DFT results

formula	symmetry	system	theory	remark	result
trigonal TiBaP2O8	P-3	-	HSE12s	-	optical absorption threshold at 10 per micron 5.031 eV; reflectance at 589 nm 8.192 %; n at 589 nm 1.802; extinction coefficient κ (λ = 589 nm) 0.000; n at 193 nm 1.631; extinction coefficient κ (λ = 193 nm) 0.246
tetragonal AlIn3As4	P-4m2	-	PBEsol	-	calculated electronic gap between occupied and empty levels 0.097 eV
monoclinic SnGe2SeTe2	Cm	(010) facet, 6.3 Å film	LDA	-	calculated Eg 0.3 eV
orthorhombic SnPbSe2	Cmmm	(001) facet, 15.1 Å film	r2SCAN	-	surface energy σ 0.2 J/m²
tetragonal Al2Cu2NiIrTi2	P-4m2	Cd_Cu (site 1 of 2), 1 in 8	PBEsol	-	substitutional energy 1.3 eV
SnSi4C3Ge2	P3m1	neutral Si-on-C antisite (next to 3 Si and 1 Sn), 30-atom cell	r2SCAN	-	average outward movement of the atoms coordinating the defect site 0.261 Å; maximum host-atom displacement Δr_max 0.291 Å
Ba3ZrRu2O9	P63/mmc	Mn substituting for Ru, 1 in 4	PBEsol	-	spin polarization near the Fermi level 24.49 %; total spin moment per cell 0.706 Bohr magnetons; maximum site-projected spin moment 2.311 Bohr magnetons
monoclinic Zn5SSe2Te2	Cm	Te_i⁰, 30-atom cell, from the pure elements	HSE06	doubtful: it includes the strain energy of another functional's geometry	formation energy E_f 2.8 eV